DFT results

Calculations on interstitial Ta diffusion in α-Al2O3 (path: the lowest for long-range travel along one line, charge +2) with hybrid DFT (HSE06) (remark: a rival form or path lies close; the supercell may bias an open shell's anisotropy; not checked against measurements) yield a strain derivative of the migration barrier for biaxial strain in the (001) plane (tensile positive) of -46 meV/%, a minimum strain derivative of the migration barrier over orientations, uniaxial stress along [100] (tensile strain positive) of -53 meV/% and a maximum strain derivative of the migration barrier over orientations, uniaxial stress along [100] (tensile strain positive) of 21 meV/%.

Calculations on Ag migration by the interstitial mechanism in HfSiO4 (space group I41/amd) (path: the lowest for long-range travel along one line, charge 0) with DFT (r2SCAN) (remark: a rival form or path lies close; the supercell may bias an open shell's anisotropy; not checked against measurements) yield a strain derivative of the migration barrier for biaxial strain in the (001) plane (tensile positive) of 31 meV/% and a strain derivative of the migration barrier for uniaxial stress along [100] (tensile strain positive) of 15 meV/%.

Calculations on interstitial Fe diffusion in hexagonal GeO2 (path: the lowest for long-range travel along one line, charge +2) with hybrid DFT (HSE06) (remark: a rival form or path lies close; the supercell may bias an open shell's anisotropy; not checked against measurements) yield a strain derivative of the migration barrier for biaxial strain in the (001) plane (tensile positive) of -51 meV/%, a minimum strain derivative of the migration barrier over orientations, uniaxial stress along [100] (tensile strain positive) of -37 meV/% and a maximum strain derivative of the migration barrier over orientations, uniaxial stress along [100] (tensile strain positive) of 12 meV/%.

Calculations on interstitial Ag diffusion in rhombohedral LaAlO3 (path: the lowest for long-range travel, charge +2) with DFT (r2SCAN) (remark: rough, as the host's stress is far from linear; the supercell may bias an open shell's anisotropy; depends on the cell's size; not checked against measurements) yield a strain derivative of the migration barrier for biaxial strain in the (001) plane (tensile positive) of -122 meV/%, a minimum strain derivative of the migration barrier over orientations, uniaxial stress along [100] (tensile strain positive) of -88 meV/% and a maximum strain derivative of the migration barrier over orientations, uniaxial stress along [100] (tensile strain positive) of 55 meV/%.